Simulation summary

ωB97X-D3(BJ) gives the transition state of the gas-phase abstraction Ru(C2H5)Cp(CO)2 + NH2 → Ru(CH3CH)Cp(CO)2 + NH3 (on the S = 1/2 spin surface) a r_C–H (breaking bond) of 1.25 Å, a MBO(C–H) for the breaking bond of 0.59, a length of the forming N–H bond of 1.37 Å and a forming-bond N-H Mayer BO of 0.47.
ωB97X-D3(BJ) gives the transition state of the gas-phase abstraction Co(tmeda)Cl2 + H → Co(CH3N(CH2)CH2CH2N(CH3)CH3)Cl2 + H2 (triplet path; tmeda: tetramethylethylenediamine) (remark: spin-contaminated) a r_C–H (breaking bond) of 1.45 Å, a MBO(C–H) for the breaking bond of 0.35, a forming H–H bond length of 1.04 Å and a MBO(H–H) for the bond being formed of 0.34.
ωB97X-D3(BJ) gives the gas-phase abstraction Mo(PhEt)2 + OH → Mo(cyclo[C(CHCH3)CHCHCHCHCH])(PhEt) + H2O (PhEt: ethylbenzene) a R_C–H (reacting bond in reactant 1) of 1.10 Å, a first-reactant Mayer bond order for the C–H bond that undergoes reaction of 0.94, a Hirshfeld stockholder charge of the first reactant's molybdenum atom of 0.24 e and a reaction-centre C charge in the first reactant by Hirshfeld partitioning of -0.07 e.
ωB97X-D3(BJ) predicts that the reactant complex of the gas-phase abstraction Rh(C2H4)2(acac) + OH → Rh(CH3C(O)CHC(CH2)O)(C2H4)2 + H2O (doublet; acac: acetylacetonate) has a carbon–hydrogen distance for the bond that the reaction cleaves of 1.10 Å, a Mayer bond order (MBO) of the C–H bond cleaved during the reaction of 0.95, a r_O–H (bond formed during the reaction) of 4.27 Å and a Mayer bond order of the O–H bond formed in the reaction of 0.00.
ωB97X-D3(BJ) gives the gas-phase oxidative addition Rh(C2H4)Cp + CH4 → RhH(C2H4)(CH3)Cp a C–H distance in the product (broken bond) of 2.24 Å, a BO_Mayer(C–H) of the broken bond in the product of 0.07, a newly formed Rh–C bond distance in the product of 2.06 Å, a Rh-C Mayer BO (bond formed, product) of 0.94, a newly formed Rh–H bond distance in the product of 1.53 Å and a Rh-H Mayer BO (bond formed, product) of 0.81.
ωB97X-D3(BJ) gives the transition state of the gas-phase oxidative addition Pt(CH3)2(cod) + CH4 → PtH(CH3)3(cod) (singlet path; cod: 1,5-cyclooctadiene) a r_C–H (breaking bond) of 1.57 Å, a MBO(C–H) for the breaking bond of 0.38, a length of the forming Pt–C bond of 2.21 Å, a forming-bond Pt-C Mayer BO of 0.67, a length of the forming Pt–H bond of 1.61 Å and a forming-bond Pt-H Mayer BO of 0.53.
ωB97X-D3(BJ) predicts that the gas-phase reaction CH3CH2OH + Si(O)(OSiH3)3 → CH2CH2OH + Si(OH)(OSiH3)3 (second reactant: a molecular model of a non-bridging oxygen, which is an Si-O radical; surface modeled: silica) has a R_C–H (reacting bond in reactant 1) of 1.10 Å, a first-reactant Mayer bond order for the C–H bond that undergoes reaction of 0.97 and a reaction-centre C charge in the first reactant by Hirshfeld partitioning of -0.12 e.
ωB97X-D3(BJ) predicts that gaseous CH2Cl⁺ (singlet, cation of: chloromethyl radical) has a C–H distance (center to ligand) of 1.091 Å, a C–Cl distance of 1.586 Å, a ∠Cl–C–H of 119 degrees and a θ_H-C-H of 121 degrees.
ωB97X-D3(BJ) gives the transition state of the gas-phase abstraction Rh(acac)(cod) + OH → Rh(CH3C(O)CHC(CH2)O)(cod) + H2O (doublet path; acac: acetylacetonate, cod: 1,5-cyclooctadiene) a r_C–H (breaking bond) of 1.49 Å, a MBO(C–H) for the breaking bond of 0.45, a length of the forming O–H bond of 1.21 Å and a forming-bond O-H Mayer BO of 0.48.
ωB97X-D3(BJ) gives the gas-phase reaction Si(CH3)3(N(CH3)2) + Si(O)(OSiH3)3 → Si(CH3)3(N(CH2)(CH3)) + Si(OH)(OSiH3)3 (second reactant: a molecular model of a non-bridging oxygen, which is an Si-O radical; surface modeled: silica) a R_C–H (reacting bond in reactant 1) of 1.10 Å, a first-reactant Mayer bond order for the C–H bond that undergoes reaction of 0.96 and a reaction-centre C charge in the first reactant by Hirshfeld partitioning of -0.07 e.
ωB97X-D3(BJ) predicts that the transition state of the gas-phase oxidative addition Rh(C2H4)Cp + CH4 → RhH(C2H4)(CH3)Cp (singlet path) has a r_C–H (breaking bond) of 1.52 Å, a MBO(C–H) for the breaking bond of 0.35, a length of the forming Rh–C bond of 2.14 Å, a forming-bond Rh-C Mayer BO of 0.66, a length of the forming Rh–H bond of 1.55 Å and a forming-bond Rh-H Mayer BO of 0.61.
ωB97X-D3(BJ) gives gaseous CHFBr⁻ (singlet, anion of: bromofluoromethyl radical) a C–H distance of 1.112 Å, a C–F distance of 1.420 Å, a C–Br distance of 2.172 Å, a ∠Br–C–F of 102 degrees, a ∠Br–C–H of 92 degrees and a ∠F–C–H of 101 degrees.
ωB97X-D3(BJ) predicts that the transition state of the gas-phase oxidative addition WCp2 + CH4 → WH(CH3)Cp2 (along the triplet reaction coordinate) has a r_C–H (breaking bond) of 1.36 Å, a MBO(C–H) for the breaking bond of 0.44, a length of the forming W–C bond of 2.33 Å, a forming-bond W-C Mayer BO of 0.56, a length of the forming W–H bond of 1.74 Å and a forming-bond W-H Mayer BO of 0.54.
ωB97X-D3(BJ) gives the reactant complex of the gas-phase abstraction Ru(C2H5)Cp(CO)2 + CH3 → Ru(C2H4)Cp(CO)2 + CH4 (doublet) a carbon–hydrogen distance for the bond that the reaction cleaves of 1.10 Å, a Mayer bond order (MBO) of the C–H bond cleaved during the reaction of 0.97, a r_C–H (bond formed during the reaction) of 4.11 Å and a Mayer bond order of the C–H bond formed in the reaction of 0.00.
ωB97X-D3(BJ) gives gas-phase CH₄ activation by CuCl through oxidative addition to yield CuH(CH₃)Cl (remark: a species has a lower, rearranged form) a C–H distance in the product (broken bond) of 3.35 Å, a BO_Mayer(C–H) of the broken bond in the product of 0.00, a newly formed Cu–C bond distance in the product of 2.09 Å, a Cu-C Mayer BO (bond formed, product) of 0.57, a newly formed Cu–H bond distance in the product of 1.53 Å and a Cu-H Mayer BO (bond formed, product) of 0.77.
ωB97X-D3(BJ) gives the gas-phase abstraction Ru(CH2CHCHCH2)(PhEt) + OH → Ru(cyclo[C(CH2CH2)CHCHCHCHCH])(CH2CHCHCH2) + H2O (PhEt: ethylbenzene) a R_C–H (reacting bond in reactant 1) of 1.10 Å, a first-reactant Mayer bond order for the C–H bond that undergoes reaction of 0.97, a Hirshfeld stockholder charge of the first reactant's ruthenium atom of 0.32 e and a reaction-centre C charge in the first reactant by Hirshfeld partitioning of -0.12 e.
ωB97X-D3(BJ) predicts that the gas-phase abstraction Ti(N(CH3)2)4 + OH → Ti(CH3NCH2)(N(CH3)2)3 + H2O has a R_C–H (reacting bond in reactant 1) of 1.11 Å, a first-reactant Mayer bond order for the C–H bond that undergoes reaction of 0.94, a Hirshfeld stockholder charge of the first reactant's titanium atom of 0.51 e and a reaction-centre C charge in the first reactant by Hirshfeld partitioning of -0.06 e.
ωB97X-D3(BJ) predicts that the vapor-phase conversion of SiH₃CH₃ and OH into SiH₃CH₂ and H₂O by an abstraction mechanism has a R_C–H (reacting bond in reactant 1) of 1.10 Å, a first-reactant Mayer bond order for the C–H bond that undergoes reaction of 0.94 and a Hirshfeld stockholder charge of the first reactant's carbon atom of -0.23 e.
ωB97X-D3(BJ) gives the transition state of the gas-phase abstraction Ru(C6H6)(chd) + H → Ru(cyclo[CH2CHCHCHCHCH])(C6H6) + H2 (doublet path; chd: 1,3-cyclohexadiene) a r_C–H (breaking bond) of 1.29 Å, a MBO(C–H) for the breaking bond of 0.55, a forming H–H bond length of 1.00 Å and a MBO(H–H) for the bond being formed of 0.40.
ωB97X-D3(BJ) predicts that the gas-phase abstraction Ru(chd)(CO)3 + Cl → Ru(cyclo[CH2CHCHCHCHCH])(CO)3 + HCl (chd: 1,3-cyclohexadiene) has a R_C–H (reacting bond in reactant 1) of 1.10 Å, a first-reactant Mayer bond order for the C–H bond that undergoes reaction of 0.94, a Hirshfeld stockholder charge of the first reactant's ruthenium atom of 0.28 e and a reaction-centre C charge in the first reactant by Hirshfeld partitioning of -0.08 e.
ωB97X-D3(BJ) gives the gas-phase abstraction Rh(acac)(cod) + H → Rh(cyclo[CH2CH2CHCHCH2CHCHCH])(acac) + H2 (acac: acetylacetonate, cod: 1,5-cyclooctadiene) a R_C–H (reacting bond in reactant 1) of 1.11 Å, a first-reactant Mayer bond order for the C–H bond that undergoes reaction of 0.94, a Hirshfeld stockholder charge of the first reactant's rhodium atom of 0.34 e and a reaction-centre C charge in the first reactant by Hirshfeld partitioning of -0.07 e.
ωB97X-D3(BJ) gives the gas-phase oxidative addition Rh(acac) + CH4 → RhH(acac)(CH3) (acac: acetylacetonate) a C–H distance in the product (broken bond) of 2.38 Å, a BO_Mayer(C–H) of the broken bond in the product of 0.04, a newly formed Rh–C bond distance in the product of 2.01 Å, a Rh-C Mayer BO (bond formed, product) of 1.02, a newly formed Rh–H bond distance in the product of 1.50 Å and a Rh-H Mayer BO (bond formed, product) of 0.96.
ωB97X-D3(BJ) predicts that the transition structure for forming Si(CH₂)(CH₃)₃ and H₂O from Si(CH₃)₄ and OH by gas-phase abstraction (on the S = 1/2 spin surface) has a r_C–H (breaking bond) of 1.19 Å, a MBO(C–H) for the breaking bond of 0.71, a length of the forming O–H bond of 1.38 Å and a forming-bond O-H Mayer BO of 0.34.
ωB97X-D3(BJ) gives the Si(CH₃)₃(OCH₃)···Si(O)(OSiH₃)₃ reactant complex on the gas-phase pathway to Si(CH₂)(CH₃)₂(OCH₃) + Si(OH)(OSiH₃)₃ (doublet; second reactant: a molecular model of a non-bridging oxygen, which is an Si-O radical; surface modeled: silica) a carbon–hydrogen distance for the bond that the reaction cleaves of 1.10 Å, a Mayer bond order (MBO) of the C–H bond cleaved during the reaction of 0.91, a r_O–H (bond formed during the reaction) of 2.61 Å and a Mayer bond order of the O–H bond formed in the reaction of 0.00.